Crystal & System & Method & Remark & Thermochemical threshold energy at 0 K [eV] \\
\hline
gas-phase dissociative electron attachment e⁻ + RhCp(vtms)(CO) → Rh(vtms)(CO) + Cp⁻ & vtms: vinyltrimethylsilane & PBE0-D3(BJ)//ωB97X-D3(BJ) & not checked against measurements & 1.72 \\
gas-phase dissociative ionization e⁻ + Sc(tBu)Cl2 → Sc(tBu)Cl⁺ + Cl + 2 e⁻ & - & B2GP-PLYP-D3(BJ)//ωB97X-D3(BJ) & not checked against measurements & 11.15 \\
gas-phase ion-pair formation e⁻ + Co(MeCp)(chd) → Co(chd)⁺ + MeCp⁻ + e⁻ & chd: 1,3-cyclohexadiene & B2GP-PLYP-D3(BJ)//ωB97X-D3(BJ) & not checked against measurements & 9.44 \\
the gas-phase dissociative ionization e⁻ + Mo(CO)5(SMe2) → Mo(CO)5⁺ + Me2S + 2 e⁻ & - & B2GP-PLYP-D3(BJ)//ωB97X-D3(BJ) & not checked against measurements & 10.00 \\